{"formula": "CdPdNiIn", "sg": "F-43m", "xc": "BLYP", "heat of formation [eV/atom]": -0.15}
{"formula": "PdPtW", "sg": "Cmcm", "case": "biaxial ε∥ = +1.2%, (100) plane", "xc": "HSEsol", "calculated bandgap energy [eV]": 0.00}
{"formula": "AsBiRb4Sb4", "sg": "Fmm2", "xc": "HSE06 hybrid DFT", "CBM effective mass [m_e]": 0.74}
{"formula": "NaLi2BiI6", "sg": "R3", "case": "-1.5% biaxial strain in the (0001) plane", "xc": "HSE06 hybrid DFT", "calculated bandgap energy [eV]": 3.47}